{"formula": "CdHgZnTe3", "sg": "P3m1", "xc": "PBE", "enthalpy of formation [eV/atom]": -0.3}
{"formula": "InTi3N4", "sg": "Pm-3m", "xc": "LDA", "enthalpy of formation [eV/atom]": -1.3}
{"formula": "In4P2BiSb", "sg": "Cm", "xc": "PBEsol", "enthalpy of formation [eV/atom]": 0.0}
{"formula": "IrCoV2Si8", "sg": "R3m", "xc": "PBEsol", "enthalpy of formation [eV/atom]": -0.3}
{"formula": "In3P2Sb", "sg": "I-4m2", "xc": "PBEsol", "enthalpy of formation [eV/atom]": -0.1}
{"formula": "AlGaCu2Se4", "sg": "I-4", "xc": "WC", "remark": "doubtful: it includes the strain energy of another functional's geometry", "enthalpy of formation [eV/atom]": -0.5}
{"formula": "Pb3CGe2", "sg": "Cm", "xc": "PBEsol", "enthalpy of formation [eV/atom]": 0.8}
{"formula": "ScGaAl2O6", "sg": "R3", "xc": "PBE", "remark": "doubtful: it includes the strain energy of another functional's geometry", "enthalpy of formation [eV/atom]": -2.8}
{"formula": "SiBC", "sg": "P-6m2", "xc": "PET-OMat-S (machine-learned potential)", "enthalpy of formation [eV/atom]": 0.5}
{"formula": "CoNiMn2", "sg": "Pmm2", "xc": "PET-OMat-S (machine-learned potential)", "enthalpy of formation [eV/atom]": 0.0}
{"formula": "Ge7C", "sg": "P3m1", "xc": "PET-MAD-S 1.6 (machine-learned potential)", "enthalpy of formation [eV/atom]": 0.3}
{"formula": "CaPb2AsBi", "sg": "P3m1", "xc": "PW91", "remark": "doubtful: it includes the strain energy of another functional's geometry", "enthalpy of formation [eV/atom]": -0.3}
{"formula": "Al2PAs", "sg": "Cm", "xc": "LDA", "remark": "doubtful: it includes the strain energy of another functional's geometry", "enthalpy of formation [eV/atom]": -0.5}
{"formula": "NbTaNa2O6", "sg": "P4mm", "xc": "PBE", "enthalpy of formation [eV/atom]": -2.6}
{"formula": "Sc2InGaO6", "sg": "P-6m2", "xc": "r²SCAN", "remark": "doubtful: it includes the strain energy of another functional's geometry", "enthalpy of formation [eV/atom]": -2.8}
{"formula": "GaInSe2Te", "sg": "R3m", "xc": "LDA", "remark": "doubtful: it includes the strain energy of another functional's geometry", "enthalpy of formation [eV/atom]": -0.4}